First-principles data

low-density non-crystalline InGaZnO4 (mass density 5.24 g/cm³), O atom (bonded to 1 In and 2 Ga; 2.62 Å from the defect) at interstitial H (charge -1; as H on metal; nearest metals In at 1.9 Å, In at 2.1 Å, Ga at 3.1 Å, Zn at 3.3 Å and Zn at 3.5 Å) | r²SCAN (remark: such values missed their lab check; a learned potential made the glass; usually not the lowest form at this charge) | quadrupole coupling C_Q of ¹⁷O 6.05 MHz | field-gradient asymmetry η 0.39
an isolated pair of neutral Nb and Cd atoms, lowest electronic state found, head-on collision, by centre-of-mass energy | scalar-relativistic CCSD(T) (remark: not checked against measurements) | distance of closest approach (at 3 eV) 2.059 Å | distance of closest approach (at 10 eV) 1.776 Å | distance of closest approach (at 30 eV) 1.490 Å | distance of closest approach (at 100 eV) 1.182 Å | distance of closest approach (at 300 eV) 0.930 Å | distance of closest approach (at 1000 eV) 0.695 Å
gaseous GeH2Ph⁺, singlet, cation of: dihydrido(phenyl)germanium | ωB97X-D3(BJ) | zero-point energy 2.920 eV
reaction IrBr4(g) → IrBr3(g) + Br(g) | ωB97M-V//ωB97X-D3(BJ) (remark: not checked against measurements; a ground state's spin is unsure) | bond dissociation energy at 0 K 1.67 eV